Task: estimate the HSE06 result for Li2SiSe3 [Cmc2_1, #36].
Answer: calculated direct band gap 3.46 eV

Task: estimate the HSE06 result for high-temperature Ru2Ge3.
Answer: calculated direct band gap 0.78 eV and calculated energy gap including spin-orbit interaction 0.78 eV
As measured, it has a band gap of 0.34 eV (tetragonal (high-temperature), high-temperature phase, from resistivity, resistivity vs temperature) and a band gap of 0.34 eV (tetragonal high-temperature phase, high-temperature phase, gap derived from resistivity, resistivity vs temperature).